Computed values

* Mg6AlSn in P4/mmm: DFT (PBEsol) density of electronic states g(E) within roughly 0.2 eV on either side of the Fermi level 0.420 states/eV per atom
* AlCu in P4mm: hybrid DFT (HSE06) density of electronic states g(E) within roughly 0.2 eV on either side of the Fermi level 0.262 states/eV per atom
* Al3AsInN3 in Pm, pressurized to 8 GPa: DFT (PBEsol) density of electronic states g(E) within roughly 0.2 eV on either side of the Fermi level 0.070 states/eV per atom
* β-Sn, [100] axis strained by -3.6%, remaining dimensions unchanged: hybrid DFT (HSE06) density of electronic states g(E) within roughly 0.2 eV on either side of the Fermi level 0.387 states/eV per atom, average Fermi velocity 14.86 10⁵ m/s, uniaxial stress σ (positive in tension) -3.178 GPa
* Au2BiGe2Sb in Pm, [001] axis strained by +1%, remaining dimensions unchanged: WC density of electronic states g(E) within roughly 0.2 eV on either side of the Fermi level 0.463 states/eV per atom
* InLu2Zr in P4/mmm, at the lattice parameters of Sc2ZrIn: revTPSS density of electronic states g(E) within roughly 0.2 eV on either side of the Fermi level 0.908 states/eV per atom
* Al2CoY in Cmcm, +0.5% strain applied along the [100] axis: r2SCAN+SOC density of electronic states g(E) within roughly 0.2 eV on either side of the Fermi level 0.722 states/eV per atom, strain energy Es 0.197 meV per atom, uniaxial stress σ (positive in tension) 0.618 GPa
* Ba2CuZn in P4/mmm: MS1 density of electronic states g(E) within roughly 0.2 eV on either side of the Fermi level 1.095 states/eV per atom
* HfZr2Se3Te3 in P3m1, at 3 GPa: HSE06+D3(BJ) density of electronic states g(E) within roughly 0.2 eV on either side of the Fermi level 0.190 states/eV per atom
* BiSbZr2 in R3m, [0001] axis strained by -2.25%, remaining dimensions unchanged: AM05 density of electronic states g(E) within roughly 0.2 eV on either side of the Fermi level 0.297 states/eV per atom, average Fermi velocity 2.999 10⁵ m/s
* PdSnZr in P63/mmc: DFT (r2SCAN) density of electronic states g(E) within roughly 0.2 eV on either side of the Fermi level 0.679 states/eV per atom, structural energy difference relative to the F-43m form 167.9 meV per atom
* Hf6NiSb2 in P-62m: BEEF-vdW density of electronic states g(E) within roughly 0.2 eV on either side of the Fermi level 0.589 states/eV per atom